* W substituting for Ir at the Σ5 (310)[001] symmetric tilt grain boundary in CsCl-type IrAl, one solute atom per 0.85 nm²: RPBE (remark: not checked against measurements) E_seg at the most stable segregation site, relative to a substitutional site in bulk IrAl (negative if bound) -0.33 eV